Q: What does TASK give for N in place of O near the interface of amorphous SiO2 atop amorphous InGaZnO4 in model 2 (z = 3.5 Å into amorphous InGaZnO4, with z = 0 at interface 1) (remark: one site in one model; shallow levels aren't counted)?
A: The thermodynamically stable charge state with E_F at the valence band maximum of amorphous InGaZnO4 is 1 e and the thermodynamically stable charge state for E_F at the a-InGaZnO4 CBM is -1 e.

Q: What does TASK give for an O vacancy with added H near the interface of amorphous Al2O3 on amorphous InGaZnO4 (0.7 Å into the amorphous InGaZnO4 from interface 2) (remark: one site in one model; shallow levels aren't counted; the passivant doesn't stay bonded at the defect)?
A: The thermodynamically stable charge state with E_F at the valence band maximum of amorphous InGaZnO4 is 3 e and the thermodynamically stable charge state for E_F at the a-InGaZnO4 CBM is 1 e.